Simulation summary

Task: estimate the DFT (PBEsol) result for InNb<sub>6</sub>Ti (space group No. 200).
Answer: density of electronic states g(E) within roughly 0.2 eV on either side of the Fermi level 1.186 states/eV per atom, Hill shear modulus 57.83 GPa, Hill Young's modulus E<sub>H</sub> 155.7 GPa, C11 260.8 GPa, C12 123.0 GPa and C44 51.43 GPa

Q: What does DFT-LDA give for CuMnN (space group No. 129) (external pressure of 12 GPa)?
A: The density of electronic states g(E) within roughly 0.2 eV on either side of the Fermi level is 0.404 states/eV per atom, the spin polarization near the Fermi level is 22.00 % and the maximum spin magnetic moment on a single atom is 2.548 μ_B.